Crystal & Space group & Theory & Formation enthalpy [eV per atom] \\
\hline
Ag$_{4}$Pt & R-3m & r²SCAN & -0.03 \\
Ga$_{2}$Ca$_{6}$Ge & Immm & r²SCAN & -0.42 \\
CuPt$_{12}$Ni$_{6}$ & R-3 & r²SCAN & -0.09 \\
NpAmP$_{2}$O$_{8}$ & P-1 & r²SCAN & -3.06 \\
AgCu$_{2}$Sc$_{2}$ & P4/mbm & r²SCAN & -0.24 \\
C$_{8}$H$_{9}$Cl$_{2}$NO$_{4}$ & P-1 & r2SCAN+rVV10 & -0.43 \\
SnNpRb$_{2}$Te$_{4}$ & P2/m & r2SCAN+rVV10 & -1.03 \\
SnPb$_{2}$Rb$_{3}$Cl$_{9}$ & P-3m1 & r2SCAN+rVV10 & -1.69 \\
CuNaI$_{2}$Br$_{6}$ & P-1 & r2SCAN+rVV10 & -0.44 \\
MnCs$_{2}$Cl$_{5}$ & I4mm & r2SCAN+U+rVV10 & -1.84 \\
MgSbO$_{2}$Br & P2$_{1}$/m & r2SCAN+rVV10 & -1.87 \\
Co3Rh2 & I4/mmm & r²SCAN & 0.02 \\
RuNiSi & Pnma & r²SCAN & -0.45 \\
InZn$_{3}$Ca$_{2}$ & Cm & r²SCAN & -0.39 \\
In$_{2}$Pd$_{3}$Sr & P6/mmm & r²SCAN & -0.70 \\
Sr2MnZn3Ge4 & P-4m2 & r²SCAN & -0.44 \\
CoYF$_{6}$ & C2 & r2SCAN+U & -3.25 \\
Ba4Rh2Ag5 & P2/m & r²SCAN & -0.17 \\
Cm6HfO12 & R-3 & r²SCAN & -3.44 \\
ScGdRb$_{2}$S$_{4}$ & P-3m1 & r2SCAN+rVV10 & -2.06 \\
AlGa$_{2}$Mg & P4/mmm & r²SCAN & -0.02 \\
SrSb2 & Cmm2 & r2SCAN+rVV10 & -0.80 \\
Zn$_{4}$Pt$_{2}$Mg$_{3}$ & P-3m1 & r²SCAN & -0.45 \\
Cu$_{4}$Pt$_{3}$Sc$_{2}$ & C2/m & r²SCAN & -0.62 \\